First-principles data

Compound & System & Functional & Remark & Result \\
\hline
α-cristobalite SiO2(101) with 4.9 single silanols per nm² & N atom (in C9H23HfN3; bonded to 2 C and Hf; accepting an H bond from O; one of 2 alike) of the adsorbed product of the step O-Hf(NEtMe)3* + H → O-Hf(NEtMe)2(NMeCHMe)* + H2 (earlier: Hf(NEtMe)4 binds at O-H and loses NEtMe as HNEtMe), coverage 0.61 per nm² & PBEsol ΔSCF on r²SCAN+rVV10 geometries & its lab check passed, but had no case like this; the product may have lower forms & N 1s binding energy (referenced to the vacuum level of the adsorbate-free surface, calibrated to one measured line) 403.24 eV \\
amorphous Si3N4 with 4.3 NH2 and 4.3 NH per nm² & surface N atom (bonded to 3 Si, and to O of the adsorbate; 1.5 Å below the adsorbate-free surface's top heavy atom) beside intact adsorbed O3, coverage 0.86 per nm² & HSE06 ΔSCF on r²SCAN+rVV10 geometries & its lab check passed, but had no case like this; one small patch, and a learned potential made the glass; the surface is metastable, as it has a lower form; at best metastable, as a reacted form is lower & N 1s binding energy (referenced to the vacuum level of the adsorbate-free surface, calibrated to one measured line) 404.15 eV; ΔBE(N 1s) vs. the substrate peak 3.08 eV \\